Simulation summary

Crystal, Space group, Case, Functional, Result
CaPdBN, P4/nmm, (110)-plane biaxial strain: +3%, DFT-PBEsol, mean in-plane stress σ∥ (positive = tensile) 8.100 GPa
BaSe₂Mo₂O₁₁, Cmc2₁, (010)-plane biaxial strain: +0.75%, DFT-r2SCAN, orientationally averaged effective hole mass (harmonic average) 3.765 m0